{"compound": "non-crystalline Ga-Zn oxide of metal composition Ga:Zn = 1:5", "system": "H atom (neighbours Ga at 1.61 Å (which has 3 O), Zn at 1.92 Å (3 O); nearest O at 2.77 and 2.78 Å) at an O vacancy holding one H (charge 0; as H on metal; the missing O was bonded to 2 Ga and 1 Zn; nearest metals Ga at 1.7 Å, Zn at 2.0 Å, Ga at 2.9 Å, Zn at 3.0 Å and Zn at 3.3 Å)", "method": "r2SCAN meta-GGA", "remark": "not checked against measurements; a learned potential made the glass; it may ionize in a larger cell; this form is never the stable one in HSE06", "¹H isotropic hyperfine coupling constant [MHz]": 20.5, "¹H hyperfine coupling tensor principal component (smallest in magnitude) [MHz]": 18.6, "¹H A-tensor principal value (middle by absolute value) [MHz]": 18.9, "¹H HFCC (largest-magnitude principal component) [MHz]": 24.0}
{"compound": "amorphous InGaZnO4 of low density (5.53 g/cm³)", "system": "H atom (neighbours Ga at 1.73 Å (which has 2 O), Zn at 1.78 Å (4 O), Zn at 2.24 Å (4 O); nearest O at 2.66 and 2.67 Å) at an O vacancy holding one H (charge 0; as H on metal; the missing O was bonded to 1 Ga and 2 Zn; nearest metals Zn at 1.6 Å, Zn at 1.8 Å, Ga at 2.2 Å, Zn at 3.3 Å and Ga at 3.3 Å)", "method": "r2SCAN meta-GGA", "remark": "not checked against measurements; a learned potential made the glass; this form is never the stable one in HSE06", "¹H isotropic hyperfine coupling constant [MHz]": 107, "¹H hyperfine coupling tensor principal component (smallest in magnitude) [MHz]": 102, "¹H A-tensor principal value (middle by absolute value) [MHz]": 103, "¹H HFCC (largest-magnitude principal component) [MHz]": 115}